monoclinic Ga2O3, beryllium-silicon pair (Be_Ga–Si_Ga), charge +1, spin 1/2, on the Ga site with 4 O at a mean 1.84 Å and the Ga site with 4 O at a mean 1.84 Å, about Cs symmetry, nucleus: Ga with 4 O at 1.83 to 1.87 Å, 3.37 Å from the atom with the most spin, mean of 2 alike by r2SCAN on HSE06 geometries -> nuclear quadrupole coupling constant (NQCC) of gallium-69 21.9 MHz, Voronoi atomic spin population ρ 0.000 electrons
α-GaN, gold on the gallium site, charge 0, spin 1, about Cs symmetry, nucleus: Ga with 4 N at 1.93 to 1.96 Å, 3.12 Å from the atom with the most spin, mean of 2 alike by DD-PBE0 on HSE06 geometries (remark: the ground state is unsure) -> nuclear quadrupole coupling constant (NQCC) of gallium-69 6.01 MHz, Voronoi atomic spin population ρ 0.005 electrons
bixbyite In2O3 (Ia-3), Ga on In's site next to interstitial F, charge 0, spin 1/2, on the In site with 6 O at a mean 2.18 Å, about C1 symmetry, nucleus: Ga with 6 O at 1.93 to 2.12 Å, part of the defect, 1.95 Å from the atom with the most spin by DD-PBE0 on HSE06 geometries -> nuclear quadrupole coupling constant (NQCC) of gallium-69 -20.6 MHz, Voronoi atomic spin population ρ -0.009 electrons
monoclinic ZrO2 (#14), gallium-nitrogen pair (Ga_Zr–N_O), charge -1, spin 1/2, on the O site with 3 Zr at a mean 2.09 Å, about C1 symmetry, nucleus: Ga with 5 O at 1.93 to 2.16 Å and 1 N at 1.98 Å, part of the defect, 1.98 Å from the atom with the most spin by PBEsol on HSE06 geometries (remark: this charge is never the stable one) -> nuclear quadrupole coupling constant (NQCC) of gallium-69 -16.8 MHz, Voronoi atomic spin population ρ -0.004 electrons
4H-SiC (#186), fluorine-gallium pair (F_C–Ga_Si), 4H polytype, charge +1, spin 1/2, on the hexagonal site of Si and the quasi-cubic site of C, about C1 symmetry, nucleus: Ga with 3 C at 1.94 to 1.95 Å, part of the defect, 3.44 Å from the atom with the most spin by PBEsol on HSE06 geometries (remark: this charge is never the stable one) -> nuclear quadrupole coupling constant (NQCC) of gallium-69 104 MHz, Voronoi atomic spin population ρ 0.066 electrons